low-density amorphous structure of InGaZnO4 at 4.75 grams per cubic centimetre, In atom (neighbours O at 2.06, 2.11, 2.11, 2.20 and 2.23 Å; nearest metal Ga at 3.02 Å; 2.31 Å from the defect) at an O vacancy (charge +1; the missing O was bonded to 2 In and 1 Ga; nearest metals Ga at 1.7 Å, In at 2.3 Å, In at 2.3 Å, Ga at 3.3 Å and Zn at 3.3 Å) | LAK on r2SCAN geometries (remark: a learned potential made the glass; this form is never the stable one in HSE06) | net s spin on the atom (in its PAW sphere) 0.007 electrons | net p spin on the atom (in its PAW sphere) 0.000 electrons | net d spin on the atom (in its PAW sphere) 0.001 electrons
amorphous InGaZnO_x (In/Ga/Zn molar ratio 1/2/1), O atom (neighbours Ga at 1.85 Å (which has 4 O), Ga at 1.86 Å (3 O), Zn at 2.02 Å (4 O); 3.07 Å from the defect) at an O vacancy (charge +1; the missing O was bonded to 3 Ga; nearest metals Ga at 1.7 Å, Ga at 2.7 Å, Ga at 3.2 Å, Zn at 3.3 Å and Zn at 3.4 Å) | r2SCAN (remark: a learned potential made the glass; this form is never the stable one in HSE06) | net s spin on the atom (in its PAW sphere) 0.007 electrons | net p spin on the atom (in its PAW sphere) 0.062 electrons
amorphous InGaZnO_x (In/Ga/Zn molar ratio 1/3/6), O atom (neighbours Ga at 1.85 Å (which has 3 O), Ga at 1.88 Å (4 O), Zn at 1.98 Å (5 O); 2.97 Å from the defect) at an O vacancy (charge +1; the missing O was bonded to 1 In, 1 Ga and 1 Zn; nearest metals Ga at 2.1 Å, In at 2.1 Å, Zn at 2.5 Å, Zn at 3.2 Å and Ga at 3.4 Å) | r2SCAN (remark: a learned potential made the glass; this form is never the stable one in HSE06) | net s spin on the atom (in its PAW sphere) 0.008 electrons | net p spin on the atom (in its PAW sphere) 0.055 electrons